* clean (11-20)-oriented AlN surface, reaction Be (adatom) + Al (top layer) → Be (top layer) + Al (adatom) (an adatom's exchange into the top layer), in-plane supercell area 1.07 nm²: transition-state theory on ωB97M-V//r2SCAN+rVV10 (remark: not checked against measurements) log10(k/s⁻¹) at 1100 °C 8.7, log10(k/s⁻¹) at 1350 °C 9.4, log10(k/s⁻¹) at 1600 °C 9.9
* gas-phase dissociation NHMe → CH2=NH + H, parent molecule: methylaminyl radical: r2SCAN-D4//ωB97X-D3(BJ) (remark: not checked against measurements) 0 K bond dissociation energy 1.53 eV
* dissociative electron ionisation of an isolated CF3CH=CHCF3 molecule into F⁺, neutral CF3CHCHCF2 and 2 outgoing electrons, parent molecule: (E)-1,1,1,4,4,4-hexafluoro-2-butene: PBE0-D3(BJ)//ωB97X-D3(BJ) reaction threshold energy from thermochemistry at 0 K 21.98 eV
* the gas-phase reaction MoCl6 + NH3 → MoCl5(NH2) + HCl: transition-state theory on PBE0-D3(BJ) (remark: not checked against measurements; the barrier from the reactants' complex may be much higher) log10 of the pseudo-first-order rate constant in s⁻¹ at 100 Pa of co-reactant and 200 °C -1.9, log10 of the pseudo-first-order rate constant in s⁻¹ at 100 Pa of co-reactant and 300 °C -1.0, log10 of the pseudo-first-order rate constant in s⁻¹ at 100 Pa of co-reactant and 400 °C -0.3
* amorphous In-Ga oxide (In:Ga = 3:1), O atom (bonded to 3 In; 2.72 Å from the defect) at an O vacancy (charge +2; the missing O was bonded to 3 In; nearest metals In at 2.2 Å, In at 2.3 Å, In at 2.3 Å, In at 3.6 Å and In at 3.6 Å): r²SCAN (remark: not checked against measurements; a learned potential made the glass; without the cell's charged background, about 0.2 eV higher per unit of positive charge; with the core hole its sign may differ) initial-state ΔBE(O 1s) vs. the O mean in the defect-free film 0.03 eV, initial-state chemical shift of the O 1s XPS binding energy from the same atom's defect-free value 0.07 eV
* aqueous half-reaction [MoOF5(OH)]²⁻ + e⁻ ⇌ [MoOF5(OH)]³⁻: PBE0-D3(BJ)/SMD//B3LYP-D4 with no outer waters and a literature proton hydration energy (remark: the same calculation in ωB97M-V/SMD missed its lab check; the method's mean absolute error on like measurements is 0.38 V) standard redox potential (vs. SHE) -1.15 V
* a-InGaZnO4 (cooling rate 3 K/ps), Ga atom (bonded to 4 O; 3.49 Å from the defect) at an O vacancy holding two H (charge +2; as one H on metal and a hydroxyl; the missing O was bonded to 1 In, 1 Ga and 1 Zn; nearest metals In at 2.0 Å, Ga at 2.0 Å, Zn at 2.5 Å, Zn at 2.9 Å and Ga at 2.9 Å): HSE06 on r2SCAN geometries (remark: such values missed their lab check; a learned potential made the glass; the sign means little, as η is near 1) ⁷¹Ga C_Q -17.5 MHz
* O diffusing outward at the Si-terminated (112) surface of WSi2 (tetragonal), 1.2 at./nm² of O, subsurface-to-surface migration between the most stable sites, starting depth up to 2.15 Å: r2SCAN+rVV10 on rescaled rev-vdW-DF2 geometries (remark: not checked against measurements; a host atom moved far off its site) ZPE-uncorrected overall barrier 0.02 eV
* product complex of the gas-phase protolysis CoCp2 + HI → CoCpI + CpH, 2S+1 = 2: PW6B95-D3(BJ)//ωB97X-D3(BJ) (remark: not checked against measurements) ΔH(298 K) relative to separated reactants -37.1 kJ mol⁻¹
* N/Ti-terminated TiN(100) with adsorbed Ti(NH2)(HI): rev-vdW-DF2 (remark: this method missed its lab check; some starts fell apart, so it may be short-lived) formation energy referenced to solid Ti and gas-phase HI, NH3 and H2 -0.60 eV
* hexagonal MoSi2(10-11) surface reaction NH3(ad) + Br(ad) → NH2(ad) + HBr(ad) (Si termination): harmonic transition-state theory on RPBE//rev-vdW-DF2 (remark: the surface itself rearranges) log₁₀(k_1/s⁻¹), forward step, per site with θ = 1 for each adsorbed reactant, T = 200 °C 0.2, log₁₀(k_1/s⁻¹), forward step, per site with θ = 1 for each adsorbed reactant, T = 300 °C 2.4, log₁₀(k_1/s⁻¹), forward step, per site with θ = 1 for each adsorbed reactant, T = 400 °C 4.0
* β-Si3N4(0001) with NH2 and NH coverages of 6.0 and 6.0 nm⁻², band of the antisymmetric deformation of CH3 bonded to C (2 modes per cell) at the reacting site after the step N-H* + Si(nPr)Cl3 → N-Si(nPr)Cl2* + HCl, 1.5 nm² per periodic cell: GGA-PBEsol (remark: not checked against measurements; the product may have lower forms; rough, from few k-points) in-plane infrared intensity I_x + I_y per cell 12 km/mol